compound	system	theory	remark	result
clean (100) facet of the cubic polymorph of TaN (distorted structure)	C atom (bonded to 3 H and C) of intact adsorbed acetic acid, coverage 0.65 per nm²	r²SCAN ΔSCF on r²SCAN+rVV10 geometries	not checked against measurements; the thin slab distorts; the surface is metastable, as it has a lower form; the slab is probably too thin, so it may be 0.4 eV off; at best metastable, as a reacted form is lower	C 1s core-level shift (CLS) referenced to C with 3 H and one C as neighbors in the free AcOH molecule, with the surface's pre-adsorption work function added -2.36 eV; initial-state C 1s CLS vs C bonded to 3 H and C in AcOH(g), with the adsorbate-free surface work function Φ added -0.13 eV; final-state relaxation component of the C 1s chemical shift referenced to C bonded to 3 H and C in the free AcOH molecule after adding the work function of the surface without the adsorbate -2.23 eV
α-cristobalite SiO2 (101) with silanol number α_OH = 4.9 nm⁻² (single silanols)	C atom (in C12H15HfO; bonded to 3 H and C; one of 2 alike) of the adsorbed product of the step O-Hf(MeCp)2(OMe)* + H2O + H2O → O-Hf(MeCp)2(OH)* + MeOH + H2O (earlier: Hf(MeCp)2Me(OMe) binds at O-H and loses Me as CH4), coverage 0.61 per nm²	HSE06 ΔSCF on r²SCAN+rVV10 geometries	not checked against measurements; the product may have lower forms	core-level C 1s binding-energy shift (relative to C bonded to 3 H and C in gaseous Hf(MeCp)2Me(OMe)) 0.27 eV
bare RuAl (110) substrate	C atom (bonded to 3 H and N; one of 2 alike) of intact adsorbed HNMe2, coverage 1.00 per nm²	RPBE ΔSCF on r²SCAN+rVV10 geometries	not checked against measurements	core-level C 1s binding-energy shift (relative to C bonded to 3 H and N in gaseous HNMe2, after adding the adsorbate-free surface's work function) -0.96 eV
Ru(0001) (clean surface)	C atom (in C12H10Mo; bonded to 2 C and Mo, and to 2 Ru of the surface; one of 2 alike) of reacted Mo(C6H6)2 (split into C12H10Mo (on Ru) and 2 × H (on Ru)), coverage 0.99 per nm²	r²SCAN ΔSCF on r²SCAN+rVV10 geometries	not checked against measurements; other products may be lower	core-level C 1s binding-energy shift (relative to C bonded to H, 2 C and Mo in gaseous Mo(C6H6)2, after adding the adsorbate-free surface's work function) -0.84 eV; initial-state part of the C 1s shift (relative to C bonded to H, 2 C and Mo in gaseous Mo(C6H6)2, after adding the adsorbate-free surface's work function) 1.81 eV; final-state (screening) part of the C 1s shift (relative to C bonded to H, 2 C and Mo in gaseous Mo(C6H6)2, after adding the adsorbate-free surface's work function) -2.65 eV
clean CoSi2(111) surface with Si–Co–Si trilayer termination	C atom (bonded to 2 H, C and S) of intact adsorbed BuSH, coverage 0.91 per nm²	PBEsol ΔSCF on r²SCAN+rVV10 geometries	not checked against measurements	core-level C 1s binding-energy shift (relative to C bonded to 2 H, C and S in gaseous BuSH, after adding the adsorbate-free surface's work function) -1.36 eV
clean C54 TiSi2(001) surface	C atom (bonded to 3 H and N; one of 8 alike) of intact adsorbed Hf(NMe2)4, coverage 0.64 per nm²	RPBE ΔSCF on r²SCAN+rVV10 geometries	not checked against measurements; the thin slab distorts; the surface is metastable, as it has a lower form	C 1s core-level shift relative to C bonded to 3 H and N in gas-phase Hf(NMe2)4 (adsorbate-free surface's work function added) -1.60 eV
Si(100)-(2×1), with one OH and one H on each dimer, and every OH on the same side of the row	C atom (in C6H16HfN2; bonded to 2 H, N and C; one of 2 alike) of the adsorbed product of the step O-H* + O-Hf(NEtMe)3* → (O)2Hf(NEtMe)2* + HNEtMe (earlier: Hf(NEtMe)4 binds at O-H and loses NEtMe as HNEtMe), coverage 0.85 per nm²	HSE06 ΔSCF on r²SCAN+rVV10 geometries	not checked against measurements; the product may have lower forms	E_B(C 1s) − E_B(C 1s of C bonded to 2 H, N and C in gas-phase Hf(NEtMe)4) -0.53 eV
(0001) face of beta-Si3N4 bearing 6.0 NH2 and 6.0 NH species per square nanometre	C atom (in C6H19HfN4; bonded to 3 H and C; one of 2 alike) of the adsorbed product of the step N-Hf(NEtMe)3* + N2H4 → N-Hf(NEtMe)2(NHNH2)* + HNEtMe (earlier: Hf(NEtMe)4 binds at N-H and loses NEtMe as HNEtMe), coverage 0.67 per nm²	r²SCAN ΔSCF on r²SCAN+rVV10 geometries	not checked against measurements; the product may have lower forms	C 1s binding energy shift relative to C bonded to 3 H and one C in gas-phase Hf(NEtMe)4 -1.49 eV; initial-state part of the C 1s shift (relative to C bonded to 3 H and C in gaseous Hf(NEtMe)4) -0.55 eV; final-state (screening) part of the C 1s shift (relative to C bonded to 3 H and C in gaseous Hf(NEtMe)4) -0.94 eV
Ir(111) (clean surface)	C atom (in CH3Ga; bonded to 3 H and Ga) of reacted GaMe3 (split into CH3Ga (on Ir) and 2 × CH3 (on Ir)), coverage 0.98 per nm²	RPBE ΔSCF on r²SCAN+rVV10 geometries	not checked against measurements; other products may be lower	C 1s core-level shift (CLS) referenced to C with 3 H and one Ga as bonded neighbors in the free TMGa molecule, corrected by adding the work function of the adsorbate-free surface -0.57 eV
Rh(111) (clean surface)	C atom (in C5H5; bonded to H and 2 C, and to Rh of the surface; one of 5 alike) of reacted MgCp2 (split into C5H5Mg (on Rh) and C5H5 (on Rh)), coverage 1.01 per nm²	RPBE ΔSCF on r²SCAN+rVV10 geometries	not checked against measurements; other products may be lower	core-level C 1s binding-energy shift (relative to C bonded to H, 2 C and Mg in gaseous MgCp2, after adding the adsorbate-free surface's work function) -0.82 eV
bare NiSi(010), in the setting Pnma, whose b is the shortest axis	C atom (bonded to 2 C and F; one of 2 alike) of intact adsorbed hexafluorobutadiene, coverage 0.89 per nm²	r²SCAN ΔSCF on r²SCAN+rVV10 geometries	not checked against measurements; the thin slab distorts; the surface is metastable, as it has a lower form; at best metastable, as a reacted form is lower	core-level C 1s binding-energy shift (relative to C bonded to 2 C and F in gaseous C4F6, after adding the adsorbate-free surface's work function) -2.94 eV; initial-state part of the C 1s shift (relative to C bonded to 2 C and F in gaseous C4F6, after adding the adsorbate-free surface's work function) -0.24 eV; final-state (screening) part of the C 1s shift (relative to C bonded to 2 C and F in gaseous C4F6, after adding the adsorbate-free surface's work function) -2.70 eV
clean m-HfO2(-111)	C atom (bonded to 2 H, C and Ga; C-C 1.53 Å, C-Ga 2.00 Å) of intact adsorbed GaEt3, coverage 0.76 per nm²	PBEsol ΔSCF on r²SCAN+rVV10 geometries	not checked against measurements	core-level C 1s binding-energy shift (relative to C bonded to 2 H, C and Ga in gaseous GaEt3) -0.81 eV
a-InGaZnO4 functionalized with OH at 6.9 groups/nm²	C atom (bonded to 3 H and N; one of 4 alike) of intact adsorbed SiMe2(NMe2)2, coverage 0.86 per nm²	r²SCAN ΔSCF on r²SCAN+rVV10 geometries	not checked against measurements; one small patch, and a learned potential made the glass; the surface is metastable, as it has a lower form; a bond of the surface opens	C 1s CLS (ref.: C bonded to 3 H and 1 N in BDMADMS gas) -0.50 eV; initial-state term of the carbon 1s core-level shift (CLS), taking carbon bonded to 3 H and N in an isolated (CH₃)₂Si[N(CH₃)₂]₂ molecule as zero 0.42 eV; core-hole screening component of the C 1s XPS chemical shift (relative to C with 3 H and one N as bonded neighbors in SiMe2(NMe2)2 vapor) -0.92 eV
hydroxylated α-Al2O3(0001) surface with 15.3 bridging OH groups per nm²	C atom (in a molecule with no bond to the surface; bonded to 3 H and C) of intact adsorbed EtOH, coverage 0.73 per nm²	r²SCAN ΔSCF on r²SCAN+rVV10 geometries	not checked against measurements	core-level C 1s binding-energy shift (relative to C bonded to 3 H and C in gaseous EtOH) -0.98 eV; initial-state part of the C 1s shift (relative to C bonded to 3 H and C in gaseous EtOH) -0.01 eV; final-state (screening) part of the C 1s shift (relative to C bonded to 3 H and C in gaseous EtOH) -0.97 eV
bare TiN (100) substrate	C atom (bonded to H, C and N; 4.3 Å above the adsorbate-free surface's top heavy atom) of intact adsorbed imidazole, coverage 0.86 per nm²	RPBE ΔSCF on r²SCAN+rVV10 geometries	not checked against measurements; the hole is probably overscreened in this small cell; a charge-transfer final state, so the main line may lie higher	core-level C 1s binding-energy shift (relative to C bonded to H, C and N in gaseous imidazole, 1.37 and 1.37 Å from its heavy neighbours, after adding the adsorbate-free surface's work function) -2.14 eV
Mo(110) (clean surface)	C atom (bonded to O and 2 C, and to 2 Mo of the surface) of intact adsorbed acetylacetone (enol), coverage 0.89 per nm²	PBEsol ΔSCF on r²SCAN+rVV10 geometries	not checked against measurements	core-level C 1s binding-energy shift (relative to C bonded to O and 2 C in gaseous Hacac, 1.31, 1.38 and 1.49 Å from its heavy neighbours, after adding the adsorbate-free surface's work function) -1.85 eV